First-principles data

crystal & space group & case & method & remark & result \\
\hline
HfO2 & Pca21 & Si on Hf's site next to Ti on Hf's site, charge +1, spin 1/2, about C1 symmetry, nucleus: O with 1 Si at 1.83 Å and 2 Hf at 2.47 to 2.58 Å, with the most spin & r2SCAN on HSE06 geometries & a lower, rearranged state exists; the electron may be partly the host's own; in a test radical the isotropic part was over 25% off the all-electron value & isotropic ¹⁷O hyperfine coupling a -91.2 MHz; axial ¹⁷O hyperfine coupling b (A∥ = a + 2b) -107 MHz \\
TiSi2O6 glass & - & one CH4 molecule, at one cell's lowest site, centred 3.24 Å from the nearest atom of the undisturbed glass, closest contact H to O 2.45 Å, at rest & r2SCAN+rVV10 & a learned potential made the glass & harmonic wavenumber of the guest with the glass held still (13th highest mode) 120 cm-1; harmonic wavenumber of the guest with the glass held still (14th highest mode) 90 cm-1 \\